DFT results

Formula  Symmetry  Method  Real part of the dielectric function at 633 nm  Dielectric loss factor ε″ at 633 nm wavelength
Pd2Au5Zn5  C2/m  DFT-r2SCAN  -12  7.6